1. homogeneous gas reaction in which NbI5 and SiCl4 swap ligands to yield NbClI4 and SiCl3I: ωB97X-D3(BJ) length of the first reactant's niobium–iodine bond undergoing reaction 2.60 Å, MBO(Nb–I) for the reacting bond in the first reactant 1.27, Nb Hirshfeld charge (first reactant) 0.46 e, reacting Si-Cl bond distance in reactant 2 2.02 Å, Si-Cl Mayer BO (reacting bond, reactant 2) 1.25, Hirshfeld atomic charge q(Si) in the second reactant 0.34 e